Calculated properties

monoclinic cadmium metastannate in Cm by MACE-MPA-0 (machine-learned potential) => E_form -1.55 eV per atom
NbSeTe, sheet by GGA-PBEsol => E_form -0.64 eV per atom
tetragonal Ni2Pd in I4/mmm, FM ordering by GGA-PBEsol (remark: doubtful: it includes the strain energy of another functional's geometry) => E_form 0.06 eV per atom
Sc3InAlN5 in Cm by GGA-PBEsol (remark: doubtful: it includes the strain energy of another functional's geometry) => E_form -1.43 eV per atom
LaYTi2Se6 in Fm-3m by RPBE => E_form -1.06 eV per atom
TiSnSe4 in Imma by DFT-LDA => E_form -0.72 eV per atom
rhombohedral GaPbTe in R-3m by SevenNet-l3i5 (machine-learned potential) (remark: doubtful: it includes the strain energy of another functional's geometry) => E_form -0.06 eV per atom
pyrite iridium ditelluride by PET-OMat-S (machine-learned potential) (remark: doubtful: it includes the strain energy of another functional's geometry) => E_form -0.22 eV per atom